DFT results

Within SevenNet-l3i5 (machine-learned potential), a N dopant on an O site (NO) in monoclinic Li2CuO2 in C2/m (sublattice concentration 1/12) is found to have a substitution energy E_sub of 3.7 eV.